tetragonal PrOBr (001)/pyrite-type RuSe2 (100) interface by r2SCAN+rVV10 with HSE06 band edges (remark: 4f levels left out) → valence offset (film less substrate) -1.94 eV, conduction offset (film less substrate) 2.21 eV
Se in place of Si at the interface of WSi2(110) on Si(111), 0.49×10¹⁴ per cm² by DFT-r2SCAN (remark: an idealized interface; this method failed its lab check) → shift of the electron barrier (doped less clean) -0.02 eV